Simulation summary

When gaseous Fe(PF3)⁻ (quartet, anion of: (trifluorophosphine)iron) is calculated with B2GP-PLYP-D3(BJ)//ωB97X-D3(BJ) (remark: spin-contaminated), the quartet-to-sextet electronic energy change is 0.40 eV.